DFT results

HSE06 ΔSCF on r2SCAN geometries gives the phosphorus–gallium complex (P_N–Gaᵢ) in wurtzite GaN (charge +1, atom: Ga with 2 N at 1.90 to 2.18 Å, 4 Ga at 2.24 to 2.62 Å and 1 P at 2.32 Å, part of the defect) (remark: such values missed their lab check, which had only other elements) an EB(Ga 2p) − EB(Ga 2p, perfect crystal) of 0.46 eV.